## diamond cubic silicon, F_i–F_i pair, lowest-energy configuration for each charge state
HSE06 results
minimum principal component of the elastic dipole tensor for q = 0 (positive = expansive): 1.2 eV
intermediate eigenvalue of the elastic dipole tensor in charge state 0 (positive for lattice expansion): 1.7 eV
largest principal value of the elastic dipole tensor in charge state 0 (positive for lattice expansion): 23.8 eV

## monoclinic IGZO (P2/m), Cr_Ga defect, ordered cation arrangement, net magnetization 2 μB (q = +1), 3 μB (q = 0)
r2SCAN results
mass-weighted lattice relaxation ΔQ between the +1 and 0 charge states: 2.85 amu^½ Å
ΔR_max between charge states +1 and 0: 0.17 Å

## amorphous gallium-zinc oxide (2:1 Ga:Zn), O atom (bonded to 2 Ga and 2 Zn; to 2 Ga and 1 Zn without the defect; 3.68 Å from the defect) at interstitial H (charge +1; as a hydroxyl; nearest metals Ga at 2.4 Å, Ga at 2.5 Å, Zn at 2.8 Å, Zn at 2.9 Å and Zn at 3.3 Å)
r2SCAN results
remark: such values missed their lab check; a learned potential made the glass; includes a lasting rearrangement of the glass
¹⁷O quadrupole coupling constant (C_Q): 3.40 MHz
quadrupolar asymmetry parameter η_Q: 0.60

## α-aluminum oxide (R-3c), Mg_Al–C_Al pair, charge state 0, C1 symmetry
r2SCAN results
average distance between the defect C atom and 3 neighboring O atoms: 1.296 Å
total spin magnetic moment: 0 μ_B